First-principles data

1. In2Ir2MgNb3Ni (Amm2): HSE06 hybrid DFT computed E_g 0.00 eV